Relaxed structures from a DFT study of Cu on Al's site in Ga7AlAs8 (F-43m)

They can include metastable forms and reference structures, such as a clean host or a free molecule. Learned potentials proposed many of the starting structures, and made any amorphous part.

A periodic cell (Al3As32CuGa28, charge -1, net moment 1 μB), relaxed in DD-RSH-CAM with forces of up to 0.11 eV/Å left:
64
Lattice="0 11.3396 0 -11.3396 0 0 0 0 11.3396" pbc="T T T"
Al -5.669 0.002 0
Al -11.328 5.664 0.001
As -7.071 1.43 1.409
As -1.406 1.422 1.406
As -9.902 4.26 1.408
As -4.241 4.262 1.421
As -7.07 7.091 1.419
As -1.405 7.08 1.39
As -9.909 9.926 1.408
As -4.252 9.928 1.39
Ga -8.488 0.007 2.828
Ga -11.326 2.843 2.827
Ga -2.837 5.709 2.841
Ga -11.336 8.503 2.816
Ga -5.623 8.495 2.84
Ga -2.828 11.335 2.816
Ga -5.675 2.858 2.855
Ga -8.475 5.657 2.853
As -9.922 1.411 4.248
As -4.234 1.415 4.242
As -1.416 4.256 4.24
As -9.918 7.096 4.242
As -7.074 9.917 4.24
As -1.391 9.94 4.241
As -7.065 4.269 4.285
As -4.255 7.078 4.261
Ga -8.491 2.84 5.641
Ga -2.829 8.502 5.617
Al -11.328 0.002 5.659
Ga -2.813 2.824 5.678
Ga -11.336 5.672 5.661
Cu -5.666 5.666 5.689
Ga -8.507 8.519 5.676
Ga -5.659 11.338 5.661
As -4.238 4.231 7.046
As -7.102 7.094 7.045
As -7.076 1.422 7.079
As -1.392 1.4 7.076
As -9.91 4.255 7.077
As -1.423 7.093 7.073
As -9.93 9.938 7.077
As -4.24 9.909 7.071
Ga -8.492 0.003 8.494
Ga -2.838 0.001 8.492
Ga -11.33 2.841 8.492
Ga -5.623 2.84 8.479
Ga -2.837 5.633 8.469
Ga -8.491 5.707 8.478
Ga -11.331 8.495 8.493
Ga -5.697 8.493 8.468
As -9.909 1.424 9.916
As -4.256 1.403 9.93
As -7.067 4.264 9.885
As -1.4 4.258 9.926
As -9.928 7.075 9.929
As -4.25 7.08 9.884
As -7.074 9.93 9.924
As -1.417 9.917 9.905
Ga -2.835 2.839 11.331
Ga -8.479 2.852 11.319
Ga -5.659 5.672 11.328
Ga -8.494 8.497 11.331
Ga -2.839 8.494 11.317
Ga -11.334 11.337 11.325

A periodic cell (Al3As32CuGa28, charge -2), relaxed in DD-RSH-CAM with forces of up to 0.10 eV/Å left:
64
Lattice="0 11.3396 0 -11.3396 0 0 0 0 11.3396" pbc="T T T"
Al -0.004 5.668 0.003
Al -5.668 11.332 0.003
As -7.083 1.409 1.401
As -1.417 1.416 1.415
As -9.926 4.253 1.401
As -4.25 4.251 1.426
As -7.085 7.086 1.426
As -1.413 7.079 1.412
As -9.92 9.919 1.415
As -4.257 9.923 1.412
Ga -2.839 0 2.838
Ga -11.338 2.837 2.837
Ga -11.335 8.496 2.838
Ga -8.499 11.338 2.837
Ga -5.714 2.855 2.851
Ga -8.481 5.622 2.851
Ga -2.866 5.716 2.866
Ga -5.619 8.469 2.866
As -1.426 4.251 4.249
As -7.086 9.909 4.249
As -9.934 1.402 4.258
As -4.251 1.428 4.25
As -7.036 4.3 4.278
As -4.313 7.023 4.313
As -9.907 7.084 4.25
As -1.413 9.923 4.256
Ga -8.471 2.865 5.603
Ga -2.866 8.47 5.619
Ga -2.852 2.855 5.713
Ga -11.338 5.668 5.667
Cu -5.678 5.657 5.678
Ga -8.481 8.483 5.713
Ga -5.668 11.337 5.666
Al -0.004 11.332 5.667
As -4.278 4.3 7.035
As -7.036 7.057 7.035
As -7.076 1.441 7.076
As -1.401 1.41 7.082
As -9.895 4.26 7.076
As -1.426 7.086 7.084
As -9.926 9.935 7.082
As -4.25 9.91 7.085
Ga -8.489 0.014 8.488
Ga -11.322 2.847 8.488
Ga -5.604 2.865 8.47
Ga -2.852 5.622 8.48
Ga -8.471 5.732 8.47
Ga -11.338 8.499 8.497
Ga -5.714 8.483 8.48
Ga -2.837 11.338 8.498
As -9.916 1.42 9.915
As -4.258 1.402 9.933
As -7.076 4.26 9.894
As -1.401 4.253 9.925
As -9.935 7.078 9.934
As -4.252 7.084 9.907
As -7.083 9.935 9.925
As -1.416 9.919 9.921
Ga -11.335 0 11.335
Ga -8.489 2.847 11.321
Ga -2.838 2.838 11.336
Ga -5.668 5.669 11.337
Ga -8.498 8.498 11.336
Ga -2.84 8.496 11.335

A periodic cell (Al3As32CuGa28, charge +2, net moment 2 μB), relaxed in DD-RSH-CAM with forces of up to 0.11 eV/Å left:
64
Lattice="0 11.3396 0 -11.3396 0 0 0 0 11.3396" pbc="T T T"
Ga -11.335 0.004 -0.001
Ga -2.832 2.848 0.005
Al -11.333 5.681 0
As -7.085 1.423 1.418
As -1.411 1.424 1.413
As -9.915 4.248 1.424
As -4.248 4.269 1.434
As -7.076 7.091 1.423
As -1.414 7.087 1.406
As -9.917 9.915 1.411
As -4.252 9.932 1.395
Ga -8.494 0.008 2.83
Ga -11.338 2.851 2.84
Ga -11.329 8.511 2.824
Ga -5.597 8.498 2.84
Ga -2.816 11.337 2.817
Ga -5.657 2.868 2.864
Ga -8.482 5.697 2.853
Ga -2.838 5.731 2.855
As -9.938 1.402 4.248
As -4.241 1.409 4.245
As -1.435 4.263 4.246
As -7.08 9.908 4.241
As -1.403 9.932 4.244
As -7.09 4.268 4.309
As -4.322 7.031 4.311
As -9.934 7.082 4.252
Ga -2.829 8.493 5.602
Ga -5.654 0.004 5.66
Ga -8.505 2.831 5.658
Ga -2.844 2.86 5.67
Cu -5.664 5.66 5.667
Ga 0.001 5.664 5.665
Ga -8.489 8.495 5.656
Al -11.333 11.335 5.667
As -7.079 7.017 7.048
As -7.099 1.414 7.095
As -1.418 1.41 7.086
As -9.933 4.246 7.085
As -4.305 4.259 7.069
As -1.429 7.088 7.066
As -9.914 9.914 7.086
As -4.245 9.903 7.067
Ga -8.504 0.001 8.51
Ga -2.828 0.002 8.499
Ga -11.337 2.843 8.499
Ga -5.635 2.832 8.502
Ga -8.496 5.669 8.494
Ga -2.843 5.684 8.475
Ga -11.331 8.501 8.492
Ga -5.655 8.484 8.474
As -9.933 1.416 9.923
As -4.251 1.401 9.937
As -7.092 4.244 9.917
As -1.426 4.25 9.92
As -9.931 7.075 9.924
As -4.253 7.077 9.917
As -7.084 9.909 9.906
As -1.411 9.914 9.91
Ga -8.497 2.841 11.336
Ga -5.656 5.666 11.338
Ga -8.492 8.503 11.33
Ga -2.821 8.513 11.33
Al -5.666 11.337 11.338

A periodic cell (Al3As32CuGa28, charge +1, net moment 3 μB), relaxed in DD-RSH-CAM with forces of up to 0.11 eV/Å left:
64
Lattice="0 11.3396 0 -11.3396 0 0 0 0 11.3396" pbc="T T T"
Al -5.671 -0.001 0.004
Al -11.337 5.666 0.004
As -7.085 1.426 1.422
As -1.411 1.422 1.412
As -9.909 4.25 1.42
As -4.247 4.261 1.427
As -7.076 7.089 1.426
As -1.403 7.088 1.4
As -9.913 9.924 1.413
As -4.248 9.933 1.399
Ga -8.492 0.004 2.838
Ga -2.824 0.01 2.824
Ga -11.332 2.844 2.837
Ga -2.834 5.736 2.85
Ga -11.327 8.512 2.825
Ga -5.6 8.502 2.848
Ga -5.66 2.856 2.856
Ga -8.479 5.675 2.855
As -1.425 4.261 4.242
As -7.075 9.909 4.242
As -1.409 9.928 4.241
As -9.928 1.408 4.255
As -4.253 1.409 4.252
As -7.068 4.268 4.317
As -4.306 7.031 4.294
As -9.927 7.082 4.251
Ga -2.841 8.493 5.61
Al -11.335 0 5.657
Ga -8.496 2.839 5.671
Ga -2.839 2.847 5.654
Cu -5.662 5.673 5.671
Ga 0 5.676 5.676
Ga -8.49 8.496 5.654
Ga -5.661 11.335 5.675
As -7.087 1.412 7.09
As -1.419 1.411 7.083
As -9.924 4.248 7.089
As -4.3 4.247 7.052
As -7.088 7.036 7.051
As -1.437 7.088 7.071
As -9.924 9.917 7.084
As -4.248 9.898 7.07
Ga -8.498 0.002 8.5
Ga -11.335 2.837 8.499
Ga -5.636 2.838 8.507
Ga -8.498 5.7 8.505
Ga -2.856 5.658 8.47
Ga -5.677 8.479 8.469
Ga -0.002 8.498 8.494
Ga -2.838 11.333 8.493
As -9.927 1.41 9.918
As -4.254 1.396 9.933
As -7.094 4.243 9.912
As -1.417 4.25 9.918
As -9.939 7.081 9.934
As -4.249 7.087 9.908
As -7.085 9.918 9.918
As -1.416 9.92 9.909
Ga -8.501 2.834 11.334
Ga -2.833 2.841 11.336
Ga -5.652 5.683 11.337
Ga -8.496 8.504 11.336
Ga -2.824 8.511 11.333
Ga -11.338 11.336 11.335
